DFT results

Crystal & Method & Remark & Result \\
\hline
crystal of GaN grown at anion share 0.9 and a temperature of 1250 °C, with magnesium doping of 10^15.8 per cm³ & VASP (PBEsol with hybrid band edges) & - & acceptor binding energy 0.529 eV \\
crystal of Cu2O grown at anion share 1 and a temperature of 1100 °C, with lithium doping of 10^15 per cm³ & our DFT code (r²SCAN) & - & acceptor binding energy 0.145 eV; base-10 logarithm of the compensating charge per cubic centimeter 17.31 \\
GeO2 doped to 10^15.1 cm⁻³ with aluminum, grown at 1100 °C in 10^−0.5 bar of hydrogen with the anion chemical potential a fraction 0.9 of the way from the anion-poor to the anion-rich limit, and subsequently annealed at 1100 °C & VASP (PBEsol with hybrid band edges) & hydrogen from H2 or its compound with the anion, whichever gives it the lower chemical potential & acceptor binding energy 0.313 eV \\